{"compound": "ZrFePd6", "space_group": "P4/mmm", "method": "r2SCAN meta-GGA", "calculated VBM–CBM gap [eV]": 0.00}
{"compound": "Sr₂NF", "space_group": "R3̄m", "method": "HSE06 hybrid DFT", "calculated VBM–CBM gap [eV]": 2.59}